compound; space group; case; method; result
ordered Ge0.25Si0.75O2; Immm; +4.5% shear strain between [010] and [100]; DFT (PBE); "ΔE vs. the undeformed cell 11.29 meV per atom; shearing stress 9.447 GPa"
AlN; F-43m; -; DFT (PBE); energy relative to wurtzite 21.43 meV per atom
AlGa2N6Sc3; Cm; at 16 GPa; HSEsol; computed band gap 2.99 eV
ILiO6Pb2; Fm-3m; +1.5% biaxial strain in the (111) plane; HSE06@PBE; computed band gap 3.91 eV